Simulation summary

DFT-HSE06 predicts that monoclinic MgZn3S2TeSe [Pm, #6] (remark: doubtful: it includes the strain energy of another functional's geometry) has an energy of mixing from MgZn3S2Te2 and MgZn3S2Se2 in the Pm structure of -9.739 meV/atom.